Calculated properties

Formula & System & Functional & Remark & Nuclear quadrupole coupling constant C_Q of ⁶⁷Zn [MHz] \\
\hline
glassy InGaZnO4 & Zn atom (bonded to 4 O; 3.29 Å from the defect) at an O vacancy holding one H (charge -1; as H on metal; the missing O was bonded to 1 In, 1 Ga and 1 Zn; nearest metals Ga at 1.8 Å, Zn at 2.1 Å, In at 2.6 Å, Zn at 2.7 Å and Zn at 3.3 Å) & LAK on r2SCAN geometries & such values missed their lab check; a learned potential made the glass; it may ionize in a larger cell; metals trap two of the electrons, and in HSE06 such forms are almost never as stable as charge +1; includes a lasting rearrangement of the glass & 44.4 \\